Co3SbTe3Se2 (P21), (100) facet, slab: large by RPBE → RPBE adsorption energy of Cl -0.17 eV
Ni3Pd (P2/m) by DFT (r2SCAN) → density 9.95 g/cm³, formation energy ΔE_cp relative to the most competing phases 52 meV atom⁻¹, E_coh per atom 4.45 eV atom⁻¹, electronic DOS g(E_F) 1.02 per eV per atom
ZrScTe2 (P-3m1) by DFT (r2SCAN) (remark: the magnetic order is undecided) → net spin moment 0.00 Bohr magnetons per atom
Sr5Rh16O32 (P1) by DFT (r2SCAN) → incompressibility 179 GPa
Ga5ZnCo6 (P-3m1) by DFT (r2SCAN) → density 9.09 g/cm³, formation energy ΔE_cp relative to the most competing phases 5 meV atom⁻¹, E_coh per atom 3.83 eV atom⁻¹, electronic DOS g(E_F) 0.24 per eV per atom
Zr2InSiS2 (P-3m1) by DFT (r2SCAN) → net spin moment 0.00 Bohr magnetons per atom
Nb2CuNaS4 (P3m1) by DFT (r2SCAN) → density 4.84 g/cm³, formation energy ΔE_cp relative to the most competing phases 78 meV atom⁻¹, E_coh per atom 4.86 eV atom⁻¹
CaMg3Te4O12 (P-1) by DFT (r2SCAN) → E_form -1.90 eV atom⁻¹